First-principles data

| crystal | symmetry | case | method | remark | result | lab value |
|---|---|---|---|---|---|---|
| BaMgPdAl | R3m | (11-20) surface, 8.9 Å film | HSE06 hybrid DFT | - | density of states within about 0.2 eV of the Fermi energy 0.635 states/eV per atom | - |
| Hf2Zr2S3Se5 | P1 | V(Zr)× (next to 4 S and 2 Se), 24-atom cell | HSE06+D3(BJ) | doubtful: the cell, or its vacuum, may be too small for this result | calculated largest energy gap near the Fermi level 1.088 eV; calculated energy gap between occupied and unoccupied states 1.088 eV | - |
| RhPd4Cu5 | P4/mmm | Cu(Pd)× (site 1 of 2), 40-atom cell, from the pure elements | MACE-MPA-0 (machine-learned potential) | - | E_form 0.10 eV | - |
| CdZn3Te4 | P-4m2 | V(Zn)× (site 1 of 2), 32-atom cell, from the pure elements | r2SCAN meta-GGA | - | E_form 2.67 eV | - |
| (11-20)-oriented MnIr3 surface | P-6m2 | 4.0 Å film | DFT (PBEsol) | - | work function φ 5.03 eV | - |
| (10-10)-oriented CuS2 surface | R-3m | 8.4 Å film | HISS | doubtful: the cells may differ in a second way, such as a distortion that only some of them made, so their differences needn't come from the stated change | density of states within about 0.2 eV of the Fermi energy 0.213 states/eV per atom | - |
| Ga7P4Sb3 | Cm | neutral Sb vacancy (site 2 of 3), 42-atom cell | r²SCAN+rVV10 | doubtful: the moment doesn't fit the electron count, so bands are partly filled on this k-mesh | calculated energy gap between occupied and unoccupied states 0.000 eV | - |
| (110)-oriented ZnGaBi surface | F-43m | 4.6 Å film | rev-vdW-DF2 | doubtful | work function φ 4.11 eV | - |
| (110)-oriented B2 VRu surface | - | 8.4 Å film | DFT (PBEsol) | - | surface energy per unit area 2.59 J m⁻² | - |
| 2H-NbSe2 | - | - | optB88-vdW | - | density of states within about 0.4 eV of the Fermi energy 0.746 states/eV per atom | - |
| gray As | R-3m | sheet, 1 layer | evGW0@r²SCAN | - | calculated E_g (direct) 3.745 eV | bulk As (orthorhombic, Cmce): band gap 0.3 eV (approximate, electrical gap, conductivity vs temperature) |
| (001)-oriented BaCaPb surface | Pnma | 9.6 Å film | PET-OMat-S (machine-learned potential) | - | surface energy per unit area 0.42 J m⁻² | - |
| Be2Sn2PAs3 | C2 | - | DFT (PBEsol) | - | VRH shear modulus G 44.76 GPa; VRH-averaged elastic modulus E 110.6 GPa; ν_VRH 0.235 | - |
| Zr5AgIn3 | P63/mcm | neutral In-on-Ag antisite, 36-atom cell | HSE06 hybrid DFT | - | density of states within about 0.4 eV of the Fermi energy 0.688 states/eV per atom | - |
| (11-20)-oriented B4PAs2Sb surface | R3m | 8.5 Å film | DFT-LDA | - | calculated energy band gap 0.33 eV | - |
| Ni5Ge3 | P63/mcm | V(Ni)× (5-fold site), 32-atom cell | DFT (PBEsol) | - | density of states within about 0.4 eV of the Fermi energy 0.428 states/eV per atom | - |